gaseous CrO2(OEt)2 (name: diethoxodioxochromium) was studied in ωB97M-V//ωB97X-D3(BJ) (remark: the ion is at best metastable), where its E(cation//cation) − E(cation//neutral) equals -0.50 eV.
gaseous PdCl2(cod) (name: dichloro(1,5-cyclooctadiene)palladium) was studied in ωB97M-V//ωB97X-D3(BJ), where its E(cation//cation) − E(cation//neutral) equals -0.55 eV and its energy change of the anion on optimisation from the neutral geometry to a rearranged minimum equals -0.75 eV.
gaseous NbCl5(SMe2) (name: pentachloro(dimethyl sulfide)niobium) was studied in ωB97M-V//ωB97X-D3(BJ) (remark: DFT may falsely share the charge between the ion's pieces), where its cation total energy change from the neutral's equilibrium geometry to its own (a weakly bound complex of fragments) equals -1.05 eV.
gaseous TeH(NiPr2) (name: (diisopropylamido)hydridotellurium) was studied in ωB97M-V//ωB97X-D3(BJ) (remark: the ion is at best metastable), where its E(cation//cation) − E(cation//neutral) equals -0.94 eV.
Within ωB97M-V//ωB97X-D3(BJ), gaseous ScCl2(NHtBu) (name: (tert-butylamido)dichloroscandium) is found to have a cation relaxation energy (E_rearranged − E_neutral geometry) of -0.84 eV and a change in anion energy upon geometry optimization from the neutral structure of -0.24 eV.